Computed values

[PBEsol ΔSCF on r2SCAN+rVV10 geometries] clean NiSi(010) (Pnma setting, b the shortest axis), surface Ni atom (bonded to 4 Si, and to Ti of the adsorbate; 0.1 Å below the adsorbate-free surface's top heavy atom) beside intact adsorbed Ti(OMe)4, adsorbed at an areal density of 0.89/nm² (remark: its lab check passed, but had no case like this; the thin slab distorts; the surface is metastable, as it has a lower form; partly dissociated, with a bond stretched by over 18%): core-level Ni 2p3/2 binding-energy shift (relative to the substrate's own line) = -0.26 eV